DFT results

- YSc2InN4 (space group Cmmm), ε_biax = +0.5% in the (001) plane: sX-LDA computed energy band gap 1.54 eV
- rhombohedral Bi (space group R-3m): mBEEF electronic density of states near the Fermi level (within about 0.2 eV) 0.085 states/eV per atom
- InAl5N4As2 (space group R3): mBJ computed energy band gap 1.51 eV
- Ca2PtGaO6 (space group R-3): GGA-PBEsol volume per atom 11.2 Å³/atom
- Ca6PtAg (space group Amm2), +2.25% axial strain in the [010] direction: PET-OMAD-S (machine-learned potential) strain energy 1.220 meV per atom, uniaxial stress (tension positive) 0.567 GPa
- Cu2CrO2 (space group P-3m1): GGA-PBEsol (remark: not the ground state; without LO-TO splitting) top zone-centre optical mode 608 cm^-1
- KZn2BSe3Cl2 (space group R32): N12 (remark: without LO-TO splitting) top zone-centre optical mode 738 cm^-1
- TaTiSi2As2 (space group P4mm), in the unit cell of TaVSi2As2: r²SCAN average nearest-neighbor distance ⟨d_NN⟩ 2.565 Å, avg. NN distance at the Ti site (9 neighbors) 2.616 Å
- B4N2PAs (space group R3m), +0.8% axial strain in the [11-20] direction: GGA-PBEsol minimum optical phonon frequency ω_min at the Γ point (imaginary modes negative) 151.6 cm^-1
- MgInAlS4 (space group I-4): HLE17 (remark: doubtful) reciprocal of the direction-averaged inverse hole effective mass 2.249 mₑ
- Ti4N3O (space group Cmmm), in the unit cell of Zr4N3O: HSE03+SOC computed energy band gap 0.00 eV
- InAlPAs (space group R3m): DFT-LDA computed smallest valence-to-conduction band gap at the same k-point 0.997 eV
- MgLiCuSnSe4 (space group I-4): PBEsol+D3(BJ) volume per atom 23.4 Å³/atom
- InGa3P2As2 (space group P3m1), at 1 GPa: r²SCAN minimum optical phonon frequency ω_min at the Γ point (imaginary modes negative) 48.08 cm^-1
- AuInI4 (space group I-4): PBEsol+D3 reciprocal of the direction-averaged inverse hole effective mass 0.570 mₑ
- NaCaLaF6 (space group P3), ε_biax = -2% in the (0001) plane: r²SCAN (remark: without LO-TO splitting) top zone-centre optical mode 418 cm^-1